compound & symmetry & theory & Debye temperature (elastic) [K] \\
\hline
ZrTiCoPd & #99 & PBEsol & 309.4 \\
Ti6CrGa5 & #71 & PBEsol & 418.5 \\